Relaxed structures from a DFT study of Lu on Mo's site in free-standing monolayer 2H-MoS2

They can include metastable forms and reference structures, such as a clean host or a free molecule. Learned potentials proposed many of the starting structures, and made any amorphous part.

A slab (LuMo35S72, charge +1, net moment 2 μB), relaxed in rev-vdW-DF2:
108
Lattice="19.0201 0 0 -9.5101 16.4719 0 0 0 19" pbc="T T F"
S 6.35 1.836 7.931
S 9.511 1.835 7.929
S 12.672 1.836 7.931
S 0 2.031 7.912
S 4.765 4.58 7.931
S 7.929 4.577 7.93
S 11.092 4.577 7.931
S 14.256 4.58 7.931
S -1.606 4.662 7.924
S 1.607 4.662 7.924
S -3.176 7.343 7.926
S 3.177 7.343 7.926
S 6.345 7.318 7.929
S 9.511 7.316 7.931
S 12.677 7.318 7.929
S 0 7.356 7.924
S -4.739 10.049 7.926
S 4.74 10.049 7.926
S -1.579 10.069 7.926
S 1.58 10.069 7.926
S 7.926 10.055 7.931
S 11.095 10.055 7.931
S -6.275 12.749 7.925
S 6.276 12.749 7.925
S -3.139 12.794 7.925
S 0.001 12.805 7.926
S 3.14 12.794 7.924
S -7.75 15.456 7.911
S -4.669 15.532 7.925
S 4.669 15.532 7.925
S 7.751 15.456 7.912
S -1.562 15.551 7.926
S 1.563 15.551 7.926
S 3.162 1.825 7.951
S 15.86 1.825 7.952
S 9.511 12.821 7.951
Lu 0.001 -0.001 9.5
Mo 6.382 0.001 9.5
Mo 9.511 0.003 9.5
Mo 12.639 0.001 9.5
Mo 4.759 2.747 9.5
Mo 7.931 2.748 9.5
Mo 11.09 2.748 9.5
Mo 14.262 2.747 9.5
Mo -1.598 2.863 9.5
Mo 1.599 2.863 9.5
Mo -3.191 5.526 9.5
Mo 0.001 5.544 9.5
Mo 3.192 5.526 9.5
Mo 6.346 5.493 9.5
Mo 9.511 5.49 9.5
Mo 12.675 5.493 9.5
Mo 4.758 8.234 9.5
Mo 7.926 8.23 9.5
Mo 11.096 8.229 9.5
Mo 14.263 8.234 9.5
Mo -1.586 8.252 9.5
Mo 1.587 8.252 9.5
Mo -6.32 10.944 9.5
Mo 6.321 10.944 9.5
Mo -3.157 10.972 9.5
Mo 0 10.981 9.5
Mo 3.158 10.972 9.5
Mo 9.511 10.977 9.5
Mo -7.83 13.655 9.5
Mo -4.708 13.699 9.5
Mo -1.57 13.72 9.5
Mo 1.571 13.72 9.5
Mo 4.709 13.699 9.5
Mo 7.831 13.655 9.5
Mo -6.23 16.425 9.5
Mo 6.231 16.424 9.5
S 3.162 1.825 11.049
S 15.86 1.825 11.048
S 9.511 12.821 11.049
S 6.349 1.836 11.07
S 9.511 1.835 11.072
S 12.672 1.836 11.07
S 0 2.03 11.088
S 4.765 4.58 11.07
S 7.929 4.577 11.07
S 11.092 4.577 11.07
S 14.256 4.58 11.07
S -1.606 4.662 11.076
S 1.607 4.662 11.076
S -3.176 7.342 11.075
S 3.177 7.342 11.075
S 6.345 7.318 11.072
S 9.511 7.316 11.07
S 12.677 7.318 11.072
S 0.001 7.356 11.076
S -4.739 10.049 11.075
S 4.74 10.049 11.075
S -1.579 10.069 11.075
S 1.58 10.069 11.075
S 7.926 10.055 11.07
S 11.095 10.055 11.07
S -6.275 12.749 11.076
S 6.277 12.749 11.076
S -3.139 12.794 11.076
S 0.001 12.805 11.075
S 3.14 12.794 11.076
S -7.75 15.456 11.089
S -4.669 15.532 11.076
S 4.669 15.532 11.076
S 7.752 15.456 11.088
S -1.562 15.551 11.075
S 1.563 15.551 11.075

A slab (LuMo35S72, net moment 1 μB), relaxed in rev-vdW-DF2:
108
Lattice="19.0201 0 0 -9.5101 16.4719 0 0 0 19" pbc="T T F"
S 6.345 1.836 7.934
S 9.51 1.834 7.93
S 12.67 1.834 7.93
S 15.846 1.834 7.943
S 0.006 2.024 7.912
S -1.606 4.647 7.935
S 4.761 4.58 7.933
S 7.927 4.576 7.932
S 11.091 4.578 7.929
S 14.257 4.583 7.932
S 1.604 4.66 7.928
S -3.174 7.341 7.925
S 3.175 7.341 7.928
S 6.342 7.319 7.931
S 9.51 7.318 7.931
S 12.677 7.319 7.93
S 0 7.353 7.925
S -4.737 10.049 7.925
S -1.578 10.067 7.926
S 1.58 10.068 7.926
S 4.739 10.051 7.926
S 7.925 10.057 7.93
S 11.093 10.059 7.933
S -6.271 12.749 7.923
S -3.138 12.793 7.925
S 0.002 12.804 7.925
S 3.142 12.795 7.922
S 6.277 12.753 7.925
S -7.742 15.453 7.911
S -4.665 15.529 7.923
S -1.561 15.55 7.925
S 1.565 15.55 7.923
S 4.683 15.54 7.932
S 7.761 15.457 7.911
S 3.159 1.818 7.958
S 9.516 12.827 7.955
Mo 9.512 0 9.498
Mo 4.755 2.75 9.502
Mo 7.929 2.747 9.5
Mo 11.09 2.75 9.498
Mo 14.257 2.75 9.499
Mo -1.61 2.831 9.501
Mo 1.586 2.86 9.503
Mo -3.19 5.529 9.5
Mo 0.001 5.545 9.502
Mo 3.189 5.525 9.503
Mo 6.344 5.492 9.501
Mo 9.51 5.491 9.5
Mo 12.674 5.493 9.499
Mo -4.754 8.235 9.499
Mo -1.585 8.25 9.5
Mo 4.755 8.236 9.501
Mo 7.926 8.232 9.5
Mo 11.095 8.231 9.499
Mo 1.585 8.252 9.501
Mo -6.315 10.946 9.499
Mo 6.32 10.946 9.499
Mo -3.155 10.97 9.499
Mo 0.001 10.981 9.499
Mo 3.157 10.973 9.499
Mo 9.506 10.979 9.5
Mo -7.823 13.649 9.5
Mo -4.706 13.699 9.5
Mo -1.568 13.719 9.499
Mo 1.573 13.72 9.498
Mo 4.709 13.698 9.498
Mo 7.827 13.67 9.499
Mo -6.221 16.421 9.501
Lu -9.501 16.468 9.499
Mo -3.126 16.468 9.5
Mo 3.127 16.47 9.498
Mo 6.255 16.45 9.499
S 3.159 1.817 11.047
S 9.516 12.826 11.045
S 6.346 1.835 11.068
S 9.511 1.833 11.068
S 12.669 1.834 11.067
S 15.845 1.833 11.057
S 0.004 2.021 11.089
S -1.607 4.647 11.068
S 4.762 4.58 11.071
S 7.928 4.576 11.069
S 11.091 4.578 11.069
S 14.256 4.582 11.068
S 1.603 4.66 11.077
S -3.175 7.342 11.075
S 3.175 7.342 11.075
S 6.343 7.32 11.07
S 9.511 7.318 11.068
S 12.677 7.319 11.069
S -0.001 7.354 11.077
S -4.737 10.049 11.073
S -1.578 10.068 11.073
S 1.58 10.07 11.074
S 4.74 10.052 11.073
S 7.925 10.058 11.069
S 11.093 10.059 11.066
S -6.271 12.748 11.077
S -3.137 12.792 11.074
S 0.003 12.805 11.073
S 3.142 12.796 11.074
S 6.276 12.753 11.073
S -7.744 15.452 11.089
S -4.665 15.528 11.078
S -1.56 15.549 11.073
S 1.566 15.55 11.073
S 4.682 15.54 11.065
S 7.762 15.457 11.087

A slab (LuMo35S72, charge -1), relaxed in rev-vdW-DF2:
108
Lattice="19.0201 0 0 -9.5101 16.4719 0 0 0 19" pbc="T T F"
S 3.161 1.824 7.949
S 6.346 1.831 7.932
S 9.511 1.831 7.932
S 12.675 1.831 7.935
S -0.001 2.026 7.912
S 4.76 4.579 7.93
S 7.928 4.576 7.93
S 11.094 4.576 7.932
S 14.261 4.578 7.933
S -1.605 4.655 7.927
S 1.604 4.655 7.926
S -3.174 7.344 7.924
S 3.173 7.344 7.922
S 6.342 7.32 7.928
S 9.511 7.319 7.93
S 12.679 7.32 7.931
S 0 7.356 7.921
S -4.737 10.052 7.924
S -1.579 10.071 7.924
S 1.579 10.071 7.924
S 4.737 10.053 7.923
S 7.924 10.061 7.931
S 11.097 10.061 7.932
S -6.281 12.756 7.928
S -3.14 12.795 7.924
S 0 12.805 7.926
S 3.14 12.796 7.924
S 6.281 12.757 7.929
S -7.756 15.459 7.912
S -4.677 15.533 7.928
S -1.563 15.549 7.926
S 1.564 15.549 7.927
S 4.676 15.534 7.931
S 7.755 15.46 7.914
S 15.859 1.824 7.953
S 9.51 12.822 7.95
Lu 0 0 9.501
Mo 4.757 2.747 9.497
Mo 7.928 2.747 9.499
Mo 11.092 2.747 9.501
Mo 14.263 2.747 9.501
Mo -1.597 2.849 9.499
Mo 1.598 2.848 9.497
Mo -3.186 5.531 9.499
Mo 0 5.549 9.497
Mo 3.187 5.532 9.496
Mo 6.343 5.492 9.496
Mo 9.51 5.491 9.498
Mo 12.677 5.492 9.499
Mo -4.752 8.238 9.498
Mo 4.752 8.238 9.496
Mo 7.925 8.233 9.497
Mo 11.095 8.232 9.498
Mo -1.585 8.253 9.497
Mo 1.585 8.254 9.496
Mo -6.313 10.947 9.498
Mo 6.313 10.947 9.498
Mo -3.155 10.973 9.498
Mo 0 10.982 9.498
Mo 3.155 10.973 9.498
Mo 9.51 10.979 9.498
Mo -7.844 13.665 9.499
Mo -4.705 13.698 9.499
Mo -1.57 13.718 9.5
Mo 1.57 13.718 9.5
Mo 4.705 13.698 9.5
Mo 7.844 13.665 9.5
Mo -6.246 16.431 9.499
Mo 6.245 16.431 9.502
Mo -3.127 16.466 9.499
Mo 0 16.469 9.501
Mo 3.127 16.466 9.502
S 3.162 1.826 11.046
S 15.86 1.826 11.049
S 9.511 12.82 11.048
S 6.345 1.833 11.064
S 9.509 1.832 11.068
S 12.675 1.833 11.068
S 0.001 2.028 11.085
S 4.759 4.58 11.063
S 7.926 4.577 11.065
S 11.093 4.578 11.067
S 14.261 4.58 11.066
S -1.603 4.657 11.069
S 1.605 4.656 11.067
S -3.173 7.344 11.072
S 3.174 7.344 11.07
S 6.341 7.32 11.063
S 9.51 7.319 11.065
S 12.679 7.321 11.066
S 0.001 7.356 11.072
S -4.737 10.052 11.072
S -1.578 10.07 11.072
S 1.579 10.069 11.071
S 4.737 10.051 11.071
S 7.924 10.06 11.064
S 11.097 10.06 11.064
S -6.281 12.755 11.069
S -3.14 12.794 11.074
S 0 12.803 11.073
S 3.14 12.793 11.075
S 6.281 12.755 11.07
S -7.755 15.459 11.086
S -4.677 15.533 11.07
S -1.564 15.548 11.074
S 1.563 15.548 11.075
S 4.676 15.533 11.072
S 7.756 15.459 11.088

A slab (LuMo35S72, charge -2, net moment 1 μB), relaxed in rev-vdW-DF2:
108
Lattice="19.0201 0 0 -9.5101 16.4719 0 0 0 19" pbc="T T F"
S 6.343 1.828 7.934
S 9.51 1.829 7.933
S 12.678 1.829 7.934
S 0 2.007 7.895
S -1.599 4.643 7.927
S 1.599 4.641 7.928
S 4.755 4.579 7.934
S 7.925 4.575 7.933
S 11.095 4.576 7.933
S 14.265 4.578 7.934
S -3.171 7.341 7.927
S 3.171 7.341 7.927
S 6.339 7.321 7.933
S 9.51 7.321 7.933
S 12.681 7.321 7.933
S 0 7.351 7.926
S -4.738 10.056 7.927
S -1.578 10.07 7.926
S 1.579 10.07 7.926
S 4.738 10.056 7.927
S 7.922 10.064 7.934
S 11.098 10.064 7.934
S -6.289 12.767 7.928
S -3.144 12.796 7.926
S 0 12.804 7.926
S 3.144 12.796 7.926
S 6.29 12.767 7.927
S -7.771 15.468 7.895
S -4.691 15.535 7.928
S -1.567 15.547 7.927
S 1.567 15.547 7.927
S 4.69 15.535 7.927
S 7.772 15.469 7.895
S 3.161 1.824 7.951
S 15.861 1.824 7.952
S 9.511 12.823 7.951
Lu 0.001 -0.001 9.5
Mo 4.756 2.745 9.5
Mo 7.927 2.745 9.5
Mo 11.094 2.745 9.499
Mo 14.265 2.745 9.5
Mo -1.597 2.838 9.5
Mo 1.599 2.836 9.5
Mo -3.179 5.527 9.5
Mo 0 5.541 9.5
Mo 3.179 5.527 9.5
Mo 6.341 5.492 9.5
Mo 9.51 5.491 9.499
Mo 12.68 5.492 9.499
Mo -4.75 8.239 9.499
Mo 4.75 8.239 9.499
Mo 7.924 8.235 9.499
Mo 11.096 8.234 9.499
Mo -1.584 8.253 9.499
Mo 1.584 8.253 9.499
Mo -6.312 10.955 9.5
Mo -3.155 10.974 9.499
Mo 0 10.981 9.499
Mo 3.155 10.974 9.499
Mo 6.313 10.955 9.499
Mo 9.51 10.981 9.5
Mo -7.853 13.669 9.5
Mo -4.711 13.701 9.5
Mo -1.571 13.717 9.499
Mo 1.571 13.717 9.499
Mo 4.711 13.701 9.5
Mo 7.854 13.669 9.5
Mo -6.254 16.438 9.5
Mo 6.254 16.437 9.5
Mo -3.134 16.461 9.5
Mo 0 16.466 9.499
Mo 3.134 16.461 9.5
S 3.161 1.824 11.049
S 15.861 1.824 11.047
S 9.511 12.822 11.048
S 6.343 1.829 11.065
S 9.51 1.829 11.066
S 12.678 1.829 11.065
S 0 2.007 11.104
S -1.599 4.643 11.072
S 1.599 4.642 11.072
S 4.755 4.579 11.065
S 7.925 4.575 11.066
S 11.095 4.576 11.066
S 14.265 4.578 11.065
S -3.171 7.341 11.072
S 3.171 7.341 11.072
S 6.339 7.321 11.066
S 9.51 7.321 11.066
S 12.681 7.321 11.066
S 0 7.351 11.073
S -4.738 10.056 11.072
S -1.578 10.07 11.072
S 1.579 10.07 11.072
S 4.738 10.056 11.072
S 7.922 10.064 11.065
S 11.098 10.064 11.065
S -6.289 12.767 11.072
S -3.143 12.796 11.073
S 0 12.804 11.072
S 3.144 12.796 11.073
S 6.29 12.767 11.072
S -7.772 15.469 11.105
S -4.691 15.535 11.072
S -1.567 15.547 11.072
S 1.567 15.547 11.072
S 4.69 15.535 11.072
S 7.772 15.469 11.104
